Calculations on an ordered monolayer of the silanetriol C18H40O3Si (O-H* + R-Si(OH)3 → O-Si(OH)2R* + H2O, R = octadecyl) on hydroxylated m-HfO2(-111) surface, 2.3 terminal OH groups and 2.3 bridging OH groups per nm² (molecules packed at 2.29 per nm², 1 to a cell) with rev-vdW-DF2 (remark: the silanes aren't cross-linked; protons moved, so the layer isn't quite the equation's product; includes a rearrangement of the surface) yield a number of gauche dihedrals in the tail chains of 0 per cell, a mean number of surface anchoring bonds of 2 per molecule, a distance from the adsorbed molecule's Si to the surface O it is bonded to of 1.64 Å and a distance from the adsorbed molecule's O to the surface Hf it is bonded to of 2.16 Å. Calculations on fluorine interstitial (F_i) in a-In-Ga-Zn-O with In:Ga:Zn = 4:2:3 (site average) with HISS (remark: a learned potential made the glass; not checked against measurements; a lower hop is often missed; one hop doesn't show how mobile it is) yield a minimum Ea for a single F hop (q = -1) of 1.47 eV. With DFT (r2SCAN), we obtain for manganese interfacial diffusion at the coincidence-lattice interface of Cu(111) against Ti(0001) (coincidence lattice with 4:3 surface cells, θ = 30°, ε(Ti) = -0.6%, -0.6%) (remark: this method missed its lab check; an idealized interface) a migration barrier of the Mn_Cu–V_Cu complex in the [-101] direction of 0.94 eV and a migration barrier of the Mn_Cu–V_Cu complex in the [1-21] direction of 0.94 eV. Calculations on an O atom (bonded to 3 In and 1 Zn; 3.28 Å from the defect) at an O vacancy (charge 0; the missing O was bonded to 3 Zn; nearest metals Zn at 1.5 Å, Zn at 1.7 Å, Zn at 1.7 Å, Zn at 2.9 Å and Zn at 3.2 Å) in amorphous In-Zn oxide (In:Zn = 1:2) with DFT (r2SCAN) (remark: such values missed their lab check; a learned potential made the glass) yield an oxygen-17 quadrupolar coupling C_Q of -2.18 MHz and a quadrupolar asymmetry parameter ηQ of 0.84. Calculations on (0001)-oriented wurtzite Al0.67Sc0.33N between shorted (111)-oriented platinum electrodes (8 cation planes thick, ordered alloy with zigzag chains of the rarer cation, fcc Pt strained to fit the film, abrupt single-domain model, polarized from bottom to top, with one added H atom in the layer of cation plane 6 from the bottom, one per 55 Å², neutral cell, planes counted from the interface that the polarization points away from) with r2SCAN+rVV10 (remark: not checked against measurements) yield a PDOS of cation plane 1 at the Fermi level of 0.020 per eV per cation, a PDOS of cation plane 2 at the Fermi level of 0.0029 per eV per cation, a PDOS of cation plane 3 at the Fermi level of 0.00034 per eV per cation, a PDOS of cation plane 4 at the Fermi level of 8.2e-05 per eV per cation, a PDOS of cation plane 5 at the Fermi level of 0.00013 per eV per cation and a PDOS of cation plane 6 at the Fermi level of 0.00046 per eV per cation. Calculations on an ordered monolayer of the amine C18H39N (R-NH2 → RNH2*, R = octadecyl) on bare (10-10) surface of AlN (molecules packed at 2.59 per nm², 2 to a cell) with rev-vdW-DF2 (remark: this kind of calculation missed its lab check; such tilts were far too large; protons moved, so the layer isn't quite the equation's product) yield an average chain tilt angle with respect to the surface normal of 62 deg. Calculations on AlH2Cp adsorbed on Al-terminated D023-ZrAl3(110) with r2SCAN+rVV10//rev-vdW-DF2 (remark: the same calculation in rev-vdW-DF2 missed its lab check on binding energies) yield a harmonic Gibbs free energy of adsorption at 10 Pa and 200 °C of -1.28 eV, a harmonic Gibbs free energy of adsorption at 10 Pa and 300 °C of -1.00 eV and a harmonic Gibbs free energy of adsorption at 10 Pa and 400 °C of -0.72 eV. With HSE06 on r2SCAN geometries, we obtain for InAs (#216) ((100) biaxial tension, equal in-plane strains, zero out-of-plane normal stress) (remark: on a coarse k-mesh that may miss the band edges) an energy gap Eg at the strain of maximum r2SCAN stress of 0.00 eV. Calculations on the reaction AlH2(iPr-amd)* → AlH(iPr-amd)* + H* on Co(0001) (iPr-amd: N,N'-diisopropylacetamidinate) with optB88-vdW//rev-vdW-DF2 (remark: this method puts whole depositions too far uphill) yield a reaction energy at infinite separation of the adsorbed species of 0.08 eV. With HSE06-D3//r2SCAN+rVV10, we obtain for MeOH adsorbed on diamond(111), with one H on each top C atom (non-dissociative adsorption, θ = 1.14 nm⁻²) (remark: not checked against measurements) an adsorption energy (negative if bound) of -0.18 eV. With HSE06 on r2SCAN+rVV10 geometries, we obtain for tetragonal (P42/nmc) HfO2 with N on 1.56% of the anion sites and H on 1.56% of the anion sites (stress-free, Hf32O62NH cell) (remark: not checked against measurements) a calculated band gap (counting any defect levels) of 5.48 eV. Calculations on fluorine atoms randomly occupying copper lattice sites in Cu (#225) (concentration of 2.9 per 100 host sites, no thermal vibrations, isotropic average) with PBEsol + Kubo-Greenwood (remark: many defects may have changed form on relaxing) yield a residual (zero-temperature) resistivity of 11.4 uOhm cm and a residual electrical resistivity normalized by defect concentration of 4.0 μΩ cm per % of sites.